First-principles data

antipolar orthorhombic Pbca Hf0.5Zr0.5O2 with a thulium cation fraction of 6.25% and a compensating oxygen-vacancy concentration of 1.56% of O sites, stress-free, one quasi-random Hf15Zr15Tm2O63 cell; r²SCAN+rVV10; cell volume normalized per cation site: 33.58 Å3
Sn:HfO2 in the antipolar Pbca phase, 6.25 cation% Sn, clamped to the polar phase's (111) plane at -2% biaxial strain, in its own lowest orientation, one quasi-random Hf30Sn2O64 cell; r²SCAN+rVV10; cell volume normalized per cation site: 32.19 Å3; mean biaxial stress (tension positive): -8.1 GPa